Calculated properties

* gallium nitride GaN, P-Be pair (P_N–Be_Ga), net charge +1 e: r2SCAN atoms-in-molecules (AIM) charge of one gallium atom 3.3 Å from the defect's center 1.62 e, atoms-in-molecules (AIM) charge of one gallium atom 3.5 Å from the defect's center 1.62 e, atoms-in-molecules (AIM) charge of one gallium atom 3.6 Å from the defect's center 1.61 e, atoms-in-molecules (AIM) charge of one nitrogen atom 3.6 Å from the defect's center -1.60 e, atoms-in-molecules (AIM) charge of one gallium atom 3.7 Å from the defect's center 1.61 e, atoms-in-molecules (AIM) charge of one gallium atom 3.8 Å from the defect's center 1.52 e
* single interstitial Ga atom in a-Cu50Ta50, relaxation started from the biggest holes in the network, averaged over sites: r2SCAN (remark: a learned potential made the glass) net Bader charge on Ga in the relaxed resting position -0.25 e, QTAIM atomic volume of Ga at the equilibrium position 14.2 Å3, local moment on the Ga atom at its resting site 0 μ_B, nearest-neighbor distance of Ga in the relaxed structure 2.34 Å
* bare (111)-oriented platinum surface, Ga atom (in C2H5Ga; bonded to C, and to 3 Pt of the surface) of reacted GaEt3 (split into C2H5Ga (on Pt) and 2 × C2H5 (on Pt)), at a coverage of 0.94/nm²: r²SCAN on r²SCAN+rVV10 geometries (remark: other products may be lower) Bader effective charge of gallium in the ground state 0.98 e, Bader charge on core-ionised Ga, counting the hole's positive charge 1.02 e, increase in the adsorbate's Bader electron population with the core hole (an overestimate of the charge transfer) 0.94
* beta-Ga2O3, Ge-Al pair (Ge_Ga–Al_Ga), net charge +1, at one Ga lattice position having 6 O atoms 1.94 to 2.07 Å away and another having 4 O atoms 1.84 to 1.87 Å away: r2SCAN atoms-in-molecules (AIM) charge of one gallium atom 4.5 Å from the defect's center 2.00 e
* Ni3Si (Pm-3m), added Ga atom, having taken the site of one Si, which it pushed off: r2SCAN net Bader charge of gallium 0.47 e, local magnetic moment on Ga 0 μ_B, relaxation volume 22.3 Å3, minimum Ga-Ni distance 2.37 Å, minimum Ga-Si distance 2.50 Å
* hydroxylated monoclinic (-111) ZrO2 with surface densities of 2.3 × 10¹⁴ cm⁻² terminal OH, 2.3 × 10¹⁴ cm⁻² bridging OH and 2.3 × 10¹⁴ cm⁻² H2O, Ga atom (in C2H6Ga; bonded to 2 C, and to 2 O of the surface) of the adsorbed product of the step O-H* + GaMe3 → O-GaMe2* + CH4, at a coverage of 0.75/nm²: r²SCAN on r²SCAN+rVV10 geometries (remark: the product may have lower forms) Bader effective charge of gallium in the ground state 1.50 e, Bader charge on core-ionised Ga, counting the hole's positive charge 1.82 e, increase in the adsorbate's Bader electron population with the core hole (an overestimate of the charge transfer) 0.23
* magnesium oxide MgO, Ga-B pair (Ga_Mg–B_Mg), charge +2, atom: Ga with 6 O at 1.98 to 2.10 Å, part of the defect: r2SCAN ground-state partial charge on gallium from Bader analysis 1.92 e
* α-cristobalite SiO2(101) slab with single (Q3) silanols at a coverage of 4.9 nm⁻², Ga atom (bonded to 3 I, and to O of the surface) of intact adsorbed GaI3, at a coverage of 0.61/nm²: r²SCAN on r²SCAN+rVV10 geometries Bader effective charge of gallium in the ground state 1.19 e, Bader charge on core-ionised Ga, counting the hole's positive charge 1.26 e, increase in the adsorbate's Bader electron population with the core hole (an overestimate of the charge transfer) 0.11
* α-Al2O3 (R-3c), Ge-Ga pair (Ge_Al–Ga_Al), charge +1, atom: Ga with 6 O at 1.87 to 2.10 Å, part of the defect: r2SCAN ground-state partial charge on gallium from Bader analysis 1.98 e
* MoC (P-6m2), Ga migration by the interstitial mechanism: r2SCAN net Bader charge of the Ga atom in the transition state 0.30 e, Ga magnetic moment at the saddle point 0 μ_B, relaxation volume at the saddle point 16.6 Å3, shortest Ga-C interatomic distance at the saddle point 2.03 Å, shortest Ga-Mo interatomic distance at the saddle point 2.28 Å
* Ga substituting for Ta in amorphous Ta40W35Si25, mean value over the sites sampled: r2SCAN (remark: a learned potential made the glass) Ga Bader charge -0.08 e, volume assigned to gallium by Bader partitioning of the charge density 14.2 Å3, magnetic moment of Ga 0 μ_B, shortest interatomic distance from Ga 2.54 Å
* gallium phosphide GaP, vacancy-Zn pair (V_P–Zn_Ga), net charge 0 e: r2SCAN (remark: the vacancy's electrons may be shared out unevenly) average net Bader charge of 3 gallium atoms at a distance of 4.7 Å from the defect centre 0.80 e, average net Bader charge of 2 phosphorus atoms at a distance of 5.0 Å from the defect centre -0.79 e